Simulation summary

Pb4SSeTe2 (Pm); LDA (remark: doubtful: it includes the strain energy of another functional's geometry); formation energy from the elements -0.39 eV/atom
PtSSe, 2D sheet, 2L, θ = 180°, Se atop S; PBE+D3(BJ); interlayer binding energy of the bilayer 0.273 J/m^2